Formula, Space group, Functional, Result
MgPd₃Pt₆, "P2₁/m, No. 11", r²SCAN, N_4d(E_F) of Pd in states/(eV·Pd atom) 1.31; N_5d(E_F) of Pt in states/(eV·Pt atom) 1.18
Ta₂Fe₃Pt₄, "C2/m, No. 12", r²SCAN, N_5d(E_F) of Ta in states/(eV·Ta atom) 0.62; N_3d(E_F) of Fe in states/(eV·Fe atom) 0.67; N_5d(E_F) of Pt in states/(eV·Pt atom) 0.22
Sc₄Rh₃Ge, "Pmmm, No. 47", r²SCAN, N_3d(E_F) of Sc in states/(eV·Sc atom) 0.29; N_4d(E_F) of Rh in states/(eV·Rh atom) 0.37; N_4s(E_F) of Ge in states/(eV·Ge atom) 0.058; N_4p(E_F) of Ge in states/(eV·Ge atom) 0.27
Cs₂AgPdF₆, "Fm3̄m, No. 225", r²SCAN, N_4d(E_F) of Ag in states/(eV·Ag atom) 0.21; N_4d(E_F) of Pd in states/(eV·Pd atom) 0.64; N_2p(E_F) of F in states/(eV·F atom) 0.10
Sr₂Rh₂Ir, "Immm, No. 71", r²SCAN, N_4d(E_F) of Sr in states/(eV·Sr atom) 0.18; N_4d(E_F) of Rh in states/(eV·Rh atom) 0.62; N_5d(E_F) of Ir in states/(eV·Ir atom) 0.74
PdZnAl₃, "Cmce, No. 64", r²SCAN, N_4d(E_F) of Pd in states/(eV·Pd atom) 0.073; N_3d(E_F) of Zn in states/(eV·Zn atom) 0.009; N_3p(E_F) of Al in states/(eV·Al atom) 0.25
Cu₃Sn, "I4/mmm, No. 139", r²SCAN, N_3d(E_F) of Cu in states/(eV·Cu atom) 0.071; N_5s(E_F) of Sn in states/(eV·Sn atom) 0.056; N_5p(E_F) of Sn in states/(eV·Sn atom) 0.39
Fe₂PdPt, "Cmmm, No. 65", r²SCAN, N_3d(E_F) of Fe in states/(eV·Fe atom) 0.78; N_4d(E_F) of Pd in states/(eV·Pd atom) 0.16; N_5d(E_F) of Pt in states/(eV·Pt atom) 0.18